First-principles data

Hf (P63/mmc), Rh migration by the vacancy mechanism, on Hf's site, paired with a vacancy of Hf
functional: optB86b-vdW on r2SCAN geometries
remark: the same calculation in r2SCAN missed its lab check on differences between solutes
Q with thermal equilibrium vacancies: 2.94 eV
activation energy for diffusion with a frozen-in vacancy concentration: 0.62 eV

Y$_{2}$Si$_{2}$O$_{7}$ with an amorphous structure, one He atom, at one cell's bottleneck, in a ring of 2 Y, 2 Si and 4 O atoms, centred 1.67 Å from the nearest atom of the undisturbed glass, closest contact He to O 2.11 Å
functional: r2SCAN+rVV10
remark: a learned potential made the glass
length of the jump through the saddle point: 3.6 Å
maximum displacement of any glass atom between the initial and final states of the hop: 0.4 Å
single-hop migration barrier from the shallower site (coarser settings): 0.30 eV
E$_{m}$ of that single hop from its lower-energy site (coarser settings): 1.05 eV

single F atom on free-standing nanoporous graphene (one hexagon of six C atoms removed, 6 pore-edge atoms substituted by O)
functional: transition-state theory on rev-vdW-DF2 on r2SCAN+rVV10 geometries
remark: not checked against measurements; an electronic state is unsure; rough, by a factor of ten or more; no tunnelling
lg(k$_{cross}$/s⁻¹) for the barrier through the sheet (from the landing site, 25 °C): -14.0
lg(k$_{cross}$/s⁻¹) for the barrier through the sheet (from the landing site, 400 °C): 1.4

tetragonal (P42/nmc) ZrO2 with Ga on 12.5% of the cation sites and compensating vacancies on 3.12% of the O sites, clamped to the polar phase's (111) plane at 0% biaxial strain, in its own lowest orientation, one quasi-random Zr28Ga4O62 cell
functional: r²SCAN
remark: the same calculation in r2SCAN+rVV10 missed its lab check; the tetragonal cell is distorted, and is tetragonal only on average
mean static dielectric constant at fixed strain: 31.4
static κ normal to the film at fixed strain, fourfold axis about 55° off the film normal: 26.7
lowest principal clamped static permittivity ε^S: 24.1
second-largest principal static permittivity at constant strain: 34.2
largest principal low-frequency dielectric constant, clamped (fixed strain): 35.9